Simulation summary

When a Si substitutional on Hf complexed with a Si substitutional on Hf in polar orthorhombic HfO2 in Pca21, #29 (charge +1, spin 1/2, about C1 symmetry, nucleus: Hf with 7 O at 2.09 to 2.26 Å, 3.71 Å from the atom with the most spin) is calculated with PBEsol on HSE06 geometries (remark: a lower, rearranged state exists; the electron may be partly the host's own), the spin density integrated over the atom's Voronoi cell is 0.001 electrons. When SiC in P63mc, #186 (wurtzite, (0001)[1-100] shear, all other stress components relaxed) is calculated with RPBE (remark: not checked against measurements), the engineering shear strain at peak shear stress is 31.5 %. We ran rev-vdW-DF2 on an ordered monolayer of the amine C12H27N (R-NH2 → RNH2*, R = dodecyl) on bare tetragonal SrTiO3(001), TiO2-ended (4.95 molecules per nm², 3 per cell) (remark: not checked against measurements) and found that its ΔE_rxn per molecule (vs uncoated surface + gas, negative if favourable) is -1.97 eV and its grafting energy per unit area from the vapour onto the ungrafted surface (negative = favourable) is -9.7 eV/nm². When the band of the antisymmetric Si-Cl stretch of Cl bonded to Si (3 modes per cell) at the reacting site after the step O-H* + Si2Cl6 → O-Si(SiCl3)Cl2* + HCl (SiCl3 = trichlorosilyl) on a-InGaZnO4 surface at a coverage of 6.9 OH/nm² (cell covering 1.2 square nanometres) is calculated with rev-vdW-DF2 (remark: such values missed their lab check in r2SCAN+rVV10; one small patch, and a learned potential made the glass; the product may have lower forms), the harmonic band position averaged over modes with intensities as weights is 547 cm^-1. We ran rev-vdW-DF2 on the CHOH* → HCO* + H* step on the (101) face of Al/Cu-terminated θ-CuAl2 (remark: not checked against measurements; the surface itself rearranges) and found that its reaction energy with each species adsorbed separately is -0.54 eV. When the band of the Ru-C stretch of C bonded to O and Ru (one mode per cell) at the reacting site after the step O-Ru(C5H5)(CO)2* + H2O → O-Ru(OH)(CO)2* + CpH (earlier: RuCpEt(CO)2 binds at O-H and loses Et as C2H6) on α-cristobalite SiO2(101) surface with 4.9 single silanol groups per nm² (cell covering 1.6 square nanometres) is calculated with rev-vdW-DF2 (remark: not checked against measurements; the product may have lower forms), the I_IR per cell (E ⊥ surface) is 1.0 km/mol. When gaseous AsMe2(iPr) (name: isopropyldimethylarsine) is calculated with binary-encounter-Bethe (BEB) theory on G0W0 levels//ωB97X-D3(BJ) (remark: not checked against measurements), the peak position of the electron-impact ionization cross section is 68 eV. We ran r2SCAN ΔSCF on r2SCAN+rVV10 geometries on a C atom (bonded to 3 H and C; one of 2 alike) of intact adsorbed Et2S on clean Cu(111) (adsorption density 1.14 nm⁻²) (remark: its lab check passed, but had no case like this; the hole is probably overscreened in this small cell) and found that its BE(C 1s) relative to the Fermi edge with single-line experimental calibration is 285.46 eV. When a Ga atom (bonded to 4 O; 2.93 Å from the defect) at interstitial H (charge +1; as a hydroxyl; nearest metals Ga at 2.5 Å, Ga at 2.6 Å, Ga at 2.7 Å, Zn at 2.9 Å and Ga at 2.9 Å) in amorphous GaZnO_x (Ga/Zn = 2/1) is calculated with DFT-r2SCAN (remark: such values missed their lab check; a learned potential made the glass; includes a lasting rearrangement of the glass), the ⁷¹Ga quadrupole coupling constant (C_Q) is 9.6 MHz and the quadrupolar asymmetry is 0.37. When an Ir substitutional on Ga in β-Ga2O3 (lowest-energy structure taken separately for each charge) is calculated with DFT-HSE06 (remark: the supercell may bias an open shell's anisotropy; not checked against measurements), the lowest of the three principal elastic dipole components, charge +1, Fermi level pinned to the VBM (positive = lattice dilation) is 1.3 eV, the elastic dipole tensor, middle principal component, q = +1, E_F at VBM, positive if the defect expands the lattice is 3.2 eV and the P_max(q = +1, E_F = E_VBM), largest eigenvalue of the elastic dipole tensor (positive = expansion) is 4.8 eV. When an O atom (neighbours Ga at 1.89 Å (which has 4 O), Zn at 1.92 Å (3 O), Zn at 2.15 Å (4 O), Zn at 2.25 Å (5 O)) in amorphous Ga-Zn oxide (Ga:Zn = 1:5) (defect-free, quenched sample 3, 1 eV broadening, energy scale calibrated to ZnO's measured peak) is calculated with r2SCAN with half a core hole (remark: such values missed their lab check; a learned potential made the glass), the rising-edge energy at 0.25 Mb in the O K-edge absorption spectrum is 532.02 eV, the center of gravity of the O K-edge absorption from 528 to 548 eV is 538.47 eV and the photon energy at the only peak of the oxygen K-edge X-ray absorption spectrum is 536.0 eV. When the first transition state in the aqueous cleavage of the Si-C bond of Si(OH)3-CH3 (a cluster model of a low-k organosilicate) by HF2⁻ (2 further explicit waters, etchant at 1 mol/L, associative path; at this point: Si-F forms) is calculated with ωB97M-V/SMD//B3LYP-D4, the Wiberg bond index (WBI) for the Si-C bond to the departing group is 0.79, the IAO atomic charge at the Si centre is 1.82 e, the partial charge on the leaving carbon from intrinsic atomic orbital analysis is -0.93 e and the Wiberg bond order (WBO) of the forming silicon–fluorine bond is 0.20.